Calculated properties

formula & symmetry & functional & formation energy [eV/atom] \\
\hline
rhombohedral Al2 Ga3 N2 Sb3 & R3m & HSE06 & 0.15 \\
tetragonal Cu1 Pt1 Y2 & P4/mmm & PET-MAD-S 1.6 (machine-learned potential) & -0.80 \\